Simulation summary

At the r2SCAN+rVV10 level, initially bare ZrN(100), after replacing 7.2 N per nm² by 3 F each (0.84 nm² cell) (remark: a rebuilt layer, which a real surface needn't reach) shows a mean Bader charge (added F bonded to 2 Zr) of -0.75 e and a mean F-Zr bond length (added F bonded to 2 Zr) of 2.125 Å.
At the rev-vdW-DF2 level, N₂O adsorbed on the (111) surface of Ir precovered with 2.5 Me-amd per nm² (1.61 nm² cell, Me-amd: N,N'-dimethylacetamidinate) shows a net Bader charge on the adsorbate of -0.86 e, a work function change on adsorption of 0.20 eV and a highest harmonic wavenumber of the adsorbate of 1494 cm-1.
According to LAK on r2SCAN geometries, a Ga atom (bonded to 4 O; to 5 O without the defect; 1.98 Å from the defect) at an O vacancy (charge +2; the missing O was bonded to 4 Ga; nearest metals Ga at 2.0 Å, Ga at 2.1 Å, Ga at 2.3 Å, Ga at 2.4 Å and Ga at 3.6 Å) in amorphous GaZnO_x (Ga/Zn = 5/1) (remark: such values missed their lab check; a learned potential made the glass) has a quadrupole coupling C_Q of ⁷¹Ga of -17.7 MHz.
According to optB88-vdW//rev-vdW-DF2, the splitting of surface-bound N₂H₄ into surface-bound NH₂NH and H on the rhodium (211) surface already carrying 1.7 cyclopentadienyl ligands per square nanometer (1.78 nm² cell) (remark: the same calculation in rev-vdW-DF2 missed its lab check on clean surfaces' barriers; the search may have missed a lower arrangement of the layer) has an activation barrier from the adsorbed reactant of 0.68 eV and a reverse activation barrier from the separately adsorbed products of 1.17 eV.
At the ωB97M-V//ωB97X-D3(BJ) level, the exchange reaction BBr₂CH₂CH₃(g) + Zn(C₂H₅)₂(g) → BBr(CH₂CH₃)₂(g) + Zn(C₂H₅)Br(g) (remark: not checked against measurements) shows an activation enthalpy at 298 K (from separated reactants, singlet path) of -1.6 kJ/mol.
At the transition-state theory with Eckart tunneling on PBE0-D3(BJ)//ωB97X-D3(BJ) level, the vapor-phase conversion of ScCl₃ and GeH₃ into ScCl₂ and GeH₃Cl by an abstraction mechanism (remark: not checked against measurements; in ωB97M-V at 300 °C it's limited by the products' separation, so only an upper bound; overstated, as the saddle lies below the reactants) shows a log10 of the rate constant in cm³ molecule⁻¹ s⁻¹ (100 °C, high-pressure limit) of -23.0, a log10 of the rate constant in cm³ molecule⁻¹ s⁻¹ (200 °C, high-pressure limit) of -20.2, a log10 of the rate constant in cm³ molecule⁻¹ s⁻¹ (300 °C, high-pressure limit) of -18.4 and a log10 of the rate constant in cm³ molecule⁻¹ s⁻¹ (400 °C, high-pressure limit) of -17.1.
At the harmonic transition-state theory on RPBE//rev-vdW-DF2 level, the SiH₂I₂* → SiHI₂* + H* step on IrSi(011) with Si termination, axes b < a < c, and 19.1 Ir per nm² preadsorbed (1.57 nm² cell) (remark: the saddle has no imaginary mode on a rigid slab; the surface itself rearranges) shows a log10 of the reaction probability per collision from the gas (300 °C) of -3.0.
At the r2SCAN meta-GGA level, a defect pair of Hf at the Zr position and Nb at the Zr position (HfZr–NbZr) in monoclinic zirconia (charge +1, atom: O with 1 Hf at 2.15 Å, 2 Zr at 2.18 to 2.27 Å and 1 Nb at 2.28 Å, 2.2 Å from the defect) shows a Bader charge of O (ground state) of -1.34 e and a change in the Bader charge of O (from the perfect crystal) of 0.02 e.
At the PBEsol ΔSCF on r2SCAN+rVV10 geometries level, a Cl atom (in Cl3Hf; bonded to Hf; one of 2 alike) of reacted HfCl4 (split into Cl3Hf (on F and Ga) and Cl (on Ga)) on fluorinated β-Ga₂O₃(010) with 2.9 terminal and 8.7 bridging F per nm² (coverage 0.73 per nm²) (remark: not checked against measurements; the surface is metastable, as it has a lower form; other products may be lower) shows a core-level Cl 2p3/2 binding-energy shift (relative to Cl bonded to Hf in gaseous HfCl4) of -1.02 eV.
According to DD-PBE0 on HSE06 geometries, Mg on Si's site next to Si on N's site in beta-Si3N4 (P63/m) (charge 0, spin 1/2, on the N site with 3 Si at a mean 1.73 Å, about Cs symmetry, nucleus: Si with 3 N at 1.75 to 1.76 Å, with the most spin) has a net spin on the atom (in its Voronoi cell) of 0.274 electrons.
At the r2SCAN molecular dynamics level, one impact of a neutral 25 eV Ar atom on hydroxylated monoclinic HfO2(001), with 7.6 bridging OH per nm², after adding 7.6 HF per nm² (incident along the normal, on a line that passes 1.80 Å from H 0.1 Å above the top and 0.96 Å from F 0.9 Å below the top, slab at 0 K, depths below the host's highest atom, negative above it) (remark: the total energy wasn't well conserved; one trajectory, not a mean) shows a kinetic energy of the slab (at 39.6 fs) of 7.81 eV, a kinetic energy of the slab (at 59.1 fs) of 8.47 eV, a kinetic energy of the slab (at 130.5 fs) of 8.99 eV, a kinetic energy of the slab (at 189.2 fs) of 8.73 eV, a kinetic energy of the slab (at 214.9 fs) of 8.31 eV and a kinetic energy of the slab (at 263.4 fs) of 7.62 eV.
At the r2SCAN+rVV10 level, an F atom (bonded to Mo, and to 2 La of the surface) of intact adsorbed MoF6 on hydroxylated hexagonal La2O3(0001), with 10.0 OH per nm² (coverage 0.83 per nm²) (remark: one of several forms of this termination; the surface is metastable, as it has a lower form; a bond of the surface opens) shows a bond length F-Mo of 2.06 Å, a shortest bond length F-La (to the surface) of 2.74 Å, a longest bond length F-La (to the surface) of 2.76 Å and a height above the adsorbate-free surface's top heavy atom of 0.1 Å.
At the rev-vdW-DF2 level, the reaction N2H4* → NH2NH* + H* on Ru(0001) precovered with 1.3 hfac per nm² (1.59 nm² cell, hfac: hexafluoroacetylacetonate) (remark: this method missed its lab check on clean surfaces' barriers; the clean surface's cell may differ in width) shows an energy of the transition state less that on the clean surface, both relative to the gas of -0.42 eV.
At the r2SCAN+rVV10 level, the etch step (*O)3SiCl + HCl(g) + H2O(g) → (*O)2SiCl2 + *OH + H2O(g) (HCl breaking the Si-O back bond, with H2O as the proton's relay) on α-cristobalite SiO₂(101) with a surface Cl concentration of 4.9 × 10¹⁴ atoms/cm² (1.63 nm² cell) (remark: not checked against measurements) shows a co-adsorption energy of both molecules before reaction (negative if bound) of -0.66 eV, a reaction energy (from the separated reactants to the separated products) of 1.24 eV, a reaction energy (from the separated reactants to the separated products, at the best site found) of 0.20 eV and a reaction energy (from the separated reactants to the adsorbed products, before desorption) of 0.77 eV.
According to rev-vdW-DF2, the reaction W(CH3)6* + O* → W(CH2)(CH3)5* + OH* on W(110) (remark: this method missed its lab check) has an activation barrier from the separately adsorbed reactants of 1.15 eV.
According to rev-vdW-DF2, an ordered monolayer of the alkyne C6H10 (R-C≡CH → RCC* + ½ H2, R = butyl) on pristine Pt(111) (4.28 molecules per nm², 2 per cell) (remark: not checked against measurements; includes a rearrangement of the surface) has a reaction energy per molecule (from the uncoated surface and the gas, negative if favourable) of -1.55 eV and a reaction energy per area (from the uncoated surface and the gas, negative if favourable) of -6.6 eV/nm².